First-principles data

crystal, space group, functional, remark, result
CuF6NiRh, #102, PBEsol+U, -, position of the strongest infrared absorption band 473 cm⁻¹; maximum IR mode intensity 787 km/mol; ΣI_IR 2055 km/mol; highest infrared-active longitudinal optical mode frequency 549 cm⁻¹
Hf2Pt4Sb4Ti, #121, r²SCAN + spin-orbit coupling, "The undoped crystal's own electrons and holes change the coefficient by 10 μV/K or more up to 10¹⁸ per cm³ at 900 K, and the second set's often at heavier doping and lower temperature too. Those values hang on the gap, and on giving electrons and holes the same relaxation time. HSE06 gives these bands a gap of 1.19 eV", Seebeck coefficient S of the undoped material at 600 K 62 μV/K; Seebeck coefficient S of the undoped material at 900 K 113 μV/K